Compound	Space group	Case	Theory	Result
Li₆Os₈Ir₇	R3̄m, No. 166	without spin polarization	r2SCAN	calculated density 16.72 g cm⁻³; cohesive energy 6.04 eV atom⁻¹; N(E_F) 0.675 per eV per atom
Ni₂(AsO₄)F	Cc, No. 9	-	r2SCAN+U	calculated density 4.99 g cm⁻³; signed distance to the hull of all other phases (positive above) 16 meV per atom
ordered Mg₀.₈Zn₀.₂Se	R3m, No. 160	-	r2SCAN+rVV10	calculated density 3.66 g cm⁻³; signed distance to the hull of all other phases (positive above) 30 meV per atom; cohesive energy 3.56 eV atom⁻¹
Mg₄SiAs	Cmmm, No. 65	-	r2SCAN	calculated density 2.27 g cm⁻³; signed distance to the hull of all other phases (positive above) 254 meV per atom; cohesive energy 2.58 eV atom⁻¹; N(E_F) 0.33 per eV per atom
GeAs4Se8	F-43m	-	r2SCAN+rVV10	calculated density 5.05 g cm⁻³; signed distance to the hull of all other phases (positive above) 47 meV per atom; cohesive energy 3.04 eV atom⁻¹
La5YO6Te3	Imm2	-	r2SCAN+rVV10	calculated density 6.47 g cm⁻³; signed distance to the hull of all other phases (positive above) 9 meV per atom; cohesive energy 6.66 eV atom⁻¹
KTlGa₂Te₃	C2/m, No. 12	-	r2SCAN+rVV10	calculated density 5.37 g cm⁻³; signed distance to the hull of all other phases (positive above) 8 meV per atom; cohesive energy 3.02 eV atom⁻¹
Rb₂Cu₃Se₃	Cmcm, No. 63	-	r2SCAN+rVV10	calculated density 4.36 g cm⁻³; signed distance to the hull of all other phases (positive above) 95 meV per atom; cohesive energy 3.38 eV atom⁻¹; N(E_F) 0.23 per eV per atom
Tm₃S₄	Pmmm, No. 47	-	r2SCAN+rVV10	calculated density 6.71 g cm⁻³; signed distance to the hull of all other phases (positive above) 43 meV per atom; N(E_F) 0.23 per eV per atom
chalcopyrite CdSiSb₂	-	-	r2SCAN	calculated density 5.26 g cm⁻³; signed distance to the hull of all other phases (positive above) 61 meV per atom; cohesive energy 2.70 eV atom⁻¹
Ag2CdSiTe2Se2	C2	-	r2SCAN+rVV10	calculated density 5.73 g cm⁻³; signed distance to the hull of all other phases (positive above) 60 meV per atom; cohesive energy 3.15 eV atom⁻¹
Ni₃As	I4̄, No. 82	-	r2SCAN	calculated density 8.91 g cm⁻³; signed distance to the hull of all other phases (positive above) 31 meV per atom; cohesive energy 4.37 eV atom⁻¹; N(E_F) 0.51 per eV per atom